Simulation summary

An ultrathin sheet of ordered NbS$_{1.5}$Te$_{0.5}$ (uniaxial ε = -0.8% along the shortest lattice translation) was studied in r²SCAN, where its transverse strain in the plane equals 0.239 %.
An ultrathin sheet of TaMoS$_{2}$Se$_{2}$ (uniaxial ε = +4% along the shortest lattice translation) was studied in r²SCAN, where its transverse strain in the plane equals -1.143 %.